First-principles data

* clean Si(111)-2×2 with adatoms, reaction SiHCl3(g) → SiCl3* + H* (dissociative adsorption; SiCl3 goes to the Si rest atom and H to the Si adatom) at an adatom and the nearest rest atom (bare Si and bare Si), 1.54 nm² cell: rev-vdW-DF2//r2SCAN+rVV10 (remark: r2SCAN+rVV10 missed its lab check on barriers; a barrierless path may exist) energy barrier relative to the adsorbed reactants 0.32 eV, transition state energy E_TS referenced to the non-interacting reactants -0.15 eV, reverse activation energy 1.90 eV, overall energy barrier (largest rise from any state to a subsequent one) 0.32 eV
* β-Si3N4(0001) with NH2 at 6.0 × 10¹⁴ cm⁻² and NH at 6.0 × 10¹⁴ cm⁻², reaction N-SiH2(NEt2)* + N → N-SiH2(NEtCHMe)* + NH (hydrogen abstraction by a radical; following N-H* + SiH2(NEt2)2 → N-SiH2(NEt2)* + HNEt2; the grafted Si is bonded to one NH of the surface), 1.50 nm² supercell: RPBE//r2SCAN+rVV10 (remark: not checked against measurements) energy barrier relative to the adsorbed reactants 0.28 eV, transition state energy E_TS referenced to the non-interacting reactants 0.26 eV, reverse activation energy relative to the adsorbed products 0.22 eV, overall ΔE‡ including the desorption step (greatest rise from any state to any that follows it) 0.28 eV
* Cl-terminated Si(001)-(2×1), reaction AsH3(g) + Cl* → AsH2* + HCl(g) (exchange with a surface group; the two bonds swap partners) at a surface Ge atom next to Si, 2.36 nm² supercell: r2SCAN+rVV10 (remark: not checked against measurements) energy barrier relative to the adsorbed reactants 0.82 eV, transition state energy E_TS referenced to the non-interacting reactants 0.67 eV, reverse activation energy relative to the adsorbed products 0.53 eV
* bare Mo(110), reaction IMe → C5H7N2* + H* (by C-H scission; IMe = 1,3-dimethylimidazol-2-ylidene), 1.12 nm² cell: optB88-vdW//r2SCAN+rVV10 (remark: r2SCAN+rVV10 missed its lab check on barriers) activation energy from the adsorbed state 1.01 eV, ΔE_TS (vs. separated reactants) -2.25 eV
* amorphous SiO2 with 4.1 Si-CH3 groups/nm², reaction HfCp(NMe2)3 → Hf(C5H5)(NMe2)2* + NMe2* (opening one of the surface's Si-O bonds; HfCp(NMe2)3 = (cyclopentadienyl)tris(dimethylamido)hafnium), 1.45 nm² supercell: r2SCAN+rVV10 (remark: this method missed its lab check on barriers; an unconfirmed saddle; may include the release of crowding strain; one patch of a glass that a learned potential made; the slab may have a lower form) activation energy from the adsorbed state 1.09 eV, ΔE_TS (vs. separated reactants) 0.32 eV
* clean (0001) surface of Ru, reaction Me* + H* → CH4 (ligand's removal by adsorbed hydrogen; following CH4 → Me* + H*), 1.01 nm² surface cell: rev-vdW-DF2//r2SCAN+rVV10 (remark: not checked against measurements) activation energy 1.07 eV, reverse activation energy from the adsorbed products 0.63 eV
* a-Al2O3 slab with 7.2 surface OH per nm², reaction butanal → butanal* (bound by its C and its O), 1.11 nm² supercell: optB88-vdW//r2SCAN+rVV10 (remark: r2SCAN+rVV10 missed its lab check on barriers; includes a surface proton's move; one patch of a glass that a learned potential made; the slab has a lower form) activation energy from the adsorbed state 0.54 eV
* a-HfO2 slab with 6.7 surface OH per nm², reaction SiMe3(NHSiMe3) → SiMe3* + NHSiMe3* (SiMe3(NHSiMe3) = hexamethyldisilazane), 1.19 nm² supercell: rev-vdW-DF2//r2SCAN+rVV10 (remark: r2SCAN+rVV10 missed its lab check on barriers; one patch of a glass that a learned potential made) activation energy from the adsorbed state 1.34 eV, ΔE_TS (vs. separated reactants) 0.41 eV
* CuCl2(001) facet, ligand transfer Cl* + Al(CH3)3 → CH3* + AlCl(CH3)2, which hands CH3 to a top Cu atom (originally bonded to 4 Cl), 1.67 nm² surface cell: RPBE//r2SCAN+rVV10 (remark: r2SCAN+rVV10 missed its lab check on barriers; a higher saddle may lie on the way; a lower magnetic state may exist; a lower path may exist; a spin crossing wasn't calculated; its electronic state is in doubt) activation barrier relative to the adsorbed state 0.61 eV, apparent activation barrier relative to the separated reactants 0.84 eV, reverse activation energy from the adsorbed products 0.94 eV, E_a,overall (largest rise from any state to a later one, incl. desorption) 0.84 eV
* bare W(110), reaction pyrrole → NC4H4* + H* (by N-H scission), 1.13 nm² cell: r2SCAN+rVV10 (remark: this method missed its lab check on barriers) activation energy from the adsorbed state 0.97 eV, ΔE_TS (vs. separated reactants) -1.78 eV
* Cu2O(100) with 5.6 bridging OH/nm² (model of native copper oxide), reaction C6H11* + H2O → C6H12O + H* at a full inhibitor layer of 3-hexyne (bound by hexyne + H* → C6H11*; 2.8 per nm²), 1.43 nm² supercell: r2SCAN+rVV10 (remark: this method missed its lab check on layers' densities and losses; a higher saddle may lie on the way) activation energy from the adsorbed state 2.05 eV, ΔE_TS (vs. separated reactants) 1.47 eV
* CaMgSi2O6 with an amorphous structure, reaction Si-O + H2O → Si-OH + H-O of one molecule with one Si-O bond, single typical site, bond length 1.68 Å, target Si coordination: 4 O, leaving O coordination: 2 Si and 1 Ca, angles to the bond at O: 89°, 124°: r2SCAN on r2SCAN+rVV10 geometries (remark: barely checked against measurements; a learned potential made the glass; other bonds change too; probably about 0.2 eV too low, to judge by coupled cluster on molecules; the search is unsure in glasses with a metal; includes the molecule's move from another atom, where it may react more easily) ΔE‡ relative to the molecule's lowest minimum beside the bond 1.01 eV